{"compound": "corundum-type In2O3", "space_group": "R-3c", "system": "(0001) surface, 12.3 Å film", "experimental value": "bulk In2O3 (corundum type, R-3c): band gap 3.0 eV (approximate)", "method": "r²SCAN", "calculated bandgap [eV]": 1.8}